{"formula": "Ca2Mg12Al7", "sg": "P-3", "xc": "DFT (r2SCAN)", "hyperbolic spectral bandwidth Δ(ħω) [eV]": 0.00, "absorptive part ε2 of the interband dielectric function averaged from 800 to 2500 nm": 45}